Task: estimate the rev-vdW-DF2 result for HfPdSe4 [P2/m] (+3% biaxial strain in the (100) plane).
Answer: energy difference ΔE with respect to the unstrained lattice 11.65 meV per atom and average in-plane normal stress (+ tensile, − compressive) 2.738 GPa

Task: estimate the SevenNet-0 (machine-learned potential) result for Cu2ZnSnS4 [I-4] (-2.25% uniaxial strain along [001]).
Answer: energy difference ΔE with respect to the unstrained lattice 1.261 meV per atom and σ_uniaxial (tensile > 0) -0.849 GPa

Q: What does Vashishta (force field) give for zincblende indium monophosphide [F-43m] (+3% biaxial strain in the (001) plane, other dimensions held)?
A: The energy difference ΔE with respect to the unstrained lattice is 20.30 meV per atom and the average in-plane normal stress (+ tensile, − compressive) is 3.776 GPa.

Task: estimate the DFT-PBE result for monoclinic NaOH [P21/m] (+1% biaxial strain in the (001) plane).
Answer: energy difference ΔE with respect to the unstrained lattice 0.601 meV per atom and average in-plane normal stress (+ tensile, − compressive) 0.925 GPa

Q: What does DFT-PBEsol give for In2Ga8As5Sb5 [Cm] (+2% biaxial strain in the (001) plane) (remark: doubtful)?
A: The energy difference ΔE with respect to the unstrained lattice is 6.136 meV per atom.

Q: What does vdW-DF give for rhombohedral lanthanum aluminium oxide [R-3c] (+3% uniaxial strain along [0001], other dimensions held)?
A: The energy difference ΔE with respect to the unstrained lattice is 11.06 meV per atom and the σ_uniaxial (tensile > 0) is 10.10 GPa.

Task: estimate the DFT-PBE result for a freestanding sheet of SnGeS2TeSe (+2% uniaxial strain in its plane, at right angles to a shortest lattice vector).
Answer: energy difference ΔE with respect to the unstrained lattice 2.705 meV per atom and 2D uniaxial stress σ (positive in tension) 1.069 N/m

Task: estimate the CHGNet 0.3.0 (machine-learned potential) result for NaAg3Li4S4 [P-43m] (+2% biaxial strain in the (001) plane).
Answer: energy difference ΔE with respect to the unstrained lattice 1.568 meV per atom and average in-plane normal stress (+ tensile, − compressive) 0.645 GPa

Q: What does PET-MAD-S 1.6+D3(BJ) (machine-learned potential) give for Sb2SSeTe [R3m] (-1.5% biaxial strain in the (0001) plane)?
A: The energy difference ΔE with respect to the unstrained lattice is 3.033 meV per atom and the average in-plane normal stress (+ tensile, − compressive) is -1.189 GPa.

Q: What does PET-OMat-S (machine-learned potential) give for CuAu-ordered Ga2SbAs [P-4m2] (+0.8% biaxial strain in the (100) plane)?
A: The energy difference ΔE with respect to the unstrained lattice is 1.180 meV per atom and the average in-plane normal stress (+ tensile, − compressive) is 0.871 GPa.

Task: estimate the DFT-PBEsol result for cooperite (platinous sulfide) (-2% biaxial strain in the (001) plane).
Answer: energy difference ΔE with respect to the unstrained lattice 7.421 meV per atom and average in-plane normal stress (+ tensile, − compressive) -3.209 GPa

Q: What does MACE-MPA-0 (machine-learned potential) give for MnP-type iron monoarsenide [Pnma] (+0.8% biaxial strain in the (001) plane)?
A: The energy difference ΔE with respect to the unstrained lattice is 1.307 meV per atom and the average in-plane normal stress (+ tensile, − compressive) is 1.919 GPa.

Task: estimate the PET-MAD-S 1.6+D3(BJ) (machine-learned potential) result for ZnN2O6 [Pa-3] (+3% uniaxial strain along [111], other dimensions held).
Answer: energy difference ΔE with respect to the unstrained lattice 2.450 meV per atom and σ_uniaxial (tensile > 0) 2.263 GPa

Task: estimate the PET-MAD-S 1.6 (machine-learned potential) result for InGaO3 [R32] (+1% biaxial strain in the (0001) plane).
Answer: energy difference ΔE with respect to the unstrained lattice 2.773 meV per atom and average in-plane normal stress (+ tensile, − compressive) 3.942 GPa

Q: What does PET-OMat-S (machine-learned potential) give for TaSi2C3 [P3m1] (+1% biaxial strain in the (0001) plane)?
A: The energy difference ΔE with respect to the unstrained lattice is 3.190 meV per atom and the average in-plane normal stress (+ tensile, − compressive) is 4.210 GPa.

Q: What does SevenNet-l3i5 (machine-learned potential) give for Li2PtGa [F-43m] (-3% biaxial strain in the (110) plane)?
A: The energy difference ΔE with respect to the unstrained lattice is 13.04 meV per atom and the average in-plane normal stress (+ tensile, − compressive) is -5.439 GPa.